DFT results

| compound | space group | functional | result | observed |
|---|---|---|---|---|
| YKTe2 | No. 166 | r2SCAN+rVV10 | density 4.55 g/cm³; energy above competing phases -161 meV/atom; cohesive energy 4.23 eV/atom | - |
| Ni2Mg5LiO8 | No. 123 | DFT-r2SCAN | density 4.35 g/cm³; energy above competing phases 50 meV/atom; cohesive energy 4.99 eV/atom; states at Fermi level 0.18 per eV per atom | - |
| KNaThF6 | P-3 | DFT-PBE | density 4.79 g/cm³; energy above competing phases -6 meV/atom; cohesive energy 5.27 eV/atom | density = 4.985 g/cm³ (direct density measurement) |
| CuCsCl2 | No. 1 | r2SCAN+rVV10 | density 4.25 g/cm³; cohesive energy 3.34 eV/atom | - |